Compound  Symmetry  Case  Functional  Calculated smallest direct gap [eV]
TlNO<sub>2</sub>  P3<sub>1</sub>21  -  HSE06  3.253
Ag<sub>2</sub>AlBSe<sub>4</sub>  I-4  -  PBE0  3.095
C<sub>4</sub>H<sub>4</sub>As<sub>8</sub>  P2<sub>1</sub>/c  -  HSE06  1.150
CdHg<sub>2</sub>ZnTe<sub>4</sub>  I-4  +1.6% biaxial strain in the (001) plane, other dimensions held  CAM-B3LYP  2.784
Zn<sub>4</sub>SSePo<sub>2</sub>  I-42m  +3% uniaxial strain along [110], other dimensions held  r2SCAN  0.406
MgLa<sub>2</sub>SiSe<sub>6</sub>  R-3  -  sX-LDA  0.860
C9H9NO2  P-1  -  HSE06+D3  4.099
BaSrScSbO<sub>6</sub>  R3  -  DD-r²SCANH  6.580